First-principles data

r²SCAN gives interfacial Sc at coincident Mo(110)/Ru(0001) (1.05 nm² of interface per solute atom, supercell with 15:16 surface cells, rotation angle 24.7°, in-plane strains in Ru of 3% and 0.9%) (remark: not checked against measurements; an idealized interface, with no sites tried inside the Ru) an energy change on moving the solute from a substitutional site in bulk molybdenum to the ruthenium fracture surface (negative if bound) of -1.35 eV. r²SCAN gives Rh at the coincidence interface of Mo(001) with TiN(001) (one solute atom per 0.79 nm², matched at 8:9 surface cells, rotated by 45°, TiN strained by -0.7% and -0.7%) (remark: not checked against measurements; an idealized interface, with no sites tried inside the TiN) a free-surface segregation energy of a substitutional solute in molybdenum, segregated to the Mo fracture surface (negative if bound) of -1.59 eV. r²SCAN predicts that sigma-9 (221)[1-10] symmetric tilt grain boundary in bcc Mo containing Sc (one impurity atom per 0.89 nm²) (remark: not checked against measurements) has a solute energy at the most stable free-surface site on either side of the fracture, relative to substitutional solution in bulk Mo (negative = segregates) of -1.65 eV.